Calculated properties

Formula & Symmetry & Theory & Remark & E_f [eV per atom] \\
\hline
Ba₂BiNbO₆ & P4/mmm, #123 & MS2 & doubtful: it includes the strain energy of another functional's geometry & -2.4 \\
Ti4AlGeC2 & P-6m2 & SCAN & doubtful: it includes the strain energy of another functional's geometry & -0.9 \\
Cl₆K₂PbSn & P4/mmm, #123 & PBE+SOC & doubtful: it includes the strain energy of another functional's geometry & -1.5 \\
In5AlAs6 & P3m1 & PET-OMat-S (machine-learned potential) & - & -0.3 \\
AuPdSn₈ & C222, #21 & DFT-PBE & - & -0.2 \\
PbSbAsO6 & P312 & DFT-PBE & - & -1.3 \\
HfO₆SnSr₂ & I4/m, #87 & RPBE & doubtful: it includes the strain energy of another functional's geometry & -2.6 \\
Ba₂GeO₄ & Pnma, #62 & DFT-PBEsol & - & -2.6 \\
NiPd₅Si₃ & Amm2, #38 & DFT (LDA) & doubtful: it includes the strain energy of another functional's geometry & -0.7 \\
Al₄AsP₃ & Amm2, #38 & DFT-r2SCAN & - & -0.7 \\
TlAlPAs & Pmn21 & optB88-vdW & doubtful: it includes the strain energy of another functional's geometry & -0.2 \\
CuPb₄S₄Se₄ & R3m, #160 & PET-OMAD-S (machine-learned potential) & - & -0.1 \\